Task: estimate the HSE06 result for K<sub>2</sub>As (R-3m, rhombohedral).
Answer: computed bandgap energy 0.53 eV

Task: estimate the r2SCAN+U+rVV10 result for TcVF<sub>6</sub> (R-3, rhombohedral).
Answer: atomic volume 12.7 A^3/atom

Task: estimate the r2SCAN+U with independent particles and r2SCAN+U's gap, at long wavelengths result for CrLi<sub>2</sub>O<sub>3</sub> (C2/c, monoclinic) (gap: own, wavelength: 589, thickness: 500).
Answer: zero-frequency IPA refractive index n(0) 2.09 and zero-frequency birefringence at the independent-particle level 0.253

Task: estimate the HSE06 result for BAsO<sub>3</sub> (R3, rhombohedral).
Answer: computed smallest direct gap 6.16 eV

Q: What does r2SCAN give for Al<sub>2</sub>Ni<sub>2</sub>O<sub>5</sub> (C2/m, monoclinic)?
A: The atomic volume is 9.3 A^3/atom.

Q: What does r2SCAN+rVV10 give for Cr<sub>6</sub>Rb<sub>4</sub>S<sub>7</sub> (Amm2, orthorhombic)?
A: The largest local moment is 3.06 μ_B, the μ<sub>0M</sub> is 0.00 T and the energetic preference for ferromagnetism over the lowest-lying alternative ordering is -347 meV per magnetic atom.

Task: estimate the r2SCAN0 result for potassium hexafluorophosphate (I4/m, tetragonal).
Answer: ΔE<sub>f</sub> -3.10 eV atom⁻¹
Experiment gives KPF6 (phase not stated) a formation enthalpy of -2350.6 kJ/mol, or -3.0453 eV/atom.

Task: estimate the r2SCAN result for Sn<sub>4</sub>AuRb<sub>4</sub>Cs (I-4, tetragonal).
Answer: total magnetic moment per atom 0.00 Bohr magnetons per atom

Task: estimate the HSEsol result for NaKCsSb (P-3m1, trigonal).
Answer: ΔE<sub>f</sub> -0.50 eV atom⁻¹

Task: estimate the HSEsol result for CuZnBS3 (C2221).
Answer: total magnetic moment per atom 0.00 Bohr magnetons per atom

Q: What does r2SCAN give for Ru<sub>2</sub>Ni<sub>2</sub>Hf<sub>3</sub>Si<sub>4</sub> (Imm2, orthorhombic)?
A: The G is 103 GPa and the Young's modulus E is 264 GPa.

Task: estimate the r2SCAN+rVV10 result for Cu<sub>3</sub>FeCsAs<sub>2</sub> (P-3m1, trigonal).
Answer: mass per unit volume 6.54 g cm⁻³, formation energy ΔE<sub>cp</sub> relative to the most competing phases 38 meV per atom, cohesive energy 3.67 eV atom⁻¹ and density of states at the Fermi level 0.29 per eV per atom

Q: What does r2SCAN give for InTl<sub>2</sub>La<sub>3</sub>Li<sub>3</sub> (P-6, hexagonal)?
A: The atomic volume is 27.7 A^3/atom.

Q: What does r2SCAN+rVV10 give for FrRa2SbBr2 (P-3m1)?
A: The ΔE<sub>f</sub> is -1.72 eV atom⁻¹.

Q: What does PBE give for CuErGe (P6<sub>3</sub>mc, hexagonal)?
A: The mass per unit volume is 9.04 g cm⁻³, the formation energy ΔE<sub>cp</sub> relative to the most competing phases is -58 meV per atom and the density of states at the Fermi level is 0.15 per eV per atom.

Q: What does r2SCAN+U+rVV10 give for AlMoO<sub>6</sub>H<sub>6</sub> (R3, rhombohedral)?
A: The largest local moment is 1.79 μ_B, the μ<sub>0M</sub> is 0.00 T and the energetic preference for ferromagnetism over the lowest-lying alternative ordering is -1 meV per magnetic atom.